Calculated properties

## Gd7Pt2Te2 [Imm2]
r²SCAN results
free path beyond which half of the heat is carried at 300 K by the Boltzmann equation in r2SCAN: 15.3 nm
share of the heat-carrying phonons' scattering that is by four-phonon collisions at 300 K by the Boltzmann equation in r2SCAN: 13.6 %

## Mn2SiS4 olivine
r²SCAN results
free path beyond which half of the heat is carried at 300 K by the Boltzmann equation in r2SCAN: 34.9 nm
share of the heat-carrying phonons' scattering that is by four-phonon collisions at 300 K by the Boltzmann equation in r2SCAN: 7.1 %
share of the lattice thermal conductivity in r2SCAN at 300 K that is left in grains of 50 nm: 57.9 %

## HgGaSbTe [R3m]
r2SCAN+rVV10 results
free path beyond which half of the heat is carried at 300 K by the Boltzmann equation in r2SCAN: 14.1 nm
share of the heat-carrying phonons' scattering that is by four-phonon collisions at 300 K by the Boltzmann equation in r2SCAN: 30.0 %

## La2C2Te [C2/c]
r²SCAN results
free path beyond which half of the heat is carried at 300 K by the Boltzmann equation in r2SCAN: 15.2 nm
share of the heat-carrying phonons' scattering that is by four-phonon collisions at 300 K by the Boltzmann equation in r2SCAN: 14.0 %

## foordite tin niobate
r²SCAN results
free path beyond which half of the heat is carried at 300 K by the Boltzmann equation in r2SCAN: 13.6 nm
mean lattice thermal conductivity with one isotope of each element at 300 K by the Boltzmann equation in r2SCAN: 2.48 W/(m K)
share of the heat-carrying phonons' scattering that is by four-phonon collisions at 300 K by the Boltzmann equation in r2SCAN: 14.6 %

## Pr4Mg5Ge6 [Cmc21]
r²SCAN results
free path beyond which half of the heat is carried at 300 K by the Boltzmann equation in r2SCAN: 59.7 nm
share of the heat-carrying phonons' scattering that is by four-phonon collisions at 300 K by the Boltzmann equation in r2SCAN: 3.6 %

## InAsTe3 [P21/m]
r2SCAN+rVV10 results
free path beyond which half of the heat is carried at 300 K by the Boltzmann equation in r2SCAN: 21.2 nm
share of the heat-carrying phonons' scattering that is by four-phonon collisions at 300 K by the Boltzmann equation in r2SCAN: 6.5 %

## Pb2OSe [P21/m]
r2SCAN+rVV10 results
free path beyond which half of the heat is carried at 300 K by the Boltzmann equation in r2SCAN: 10.4 nm
share of the heat-carrying phonons' scattering that is by four-phonon collisions at 300 K by the Boltzmann equation in r2SCAN: 11.6 %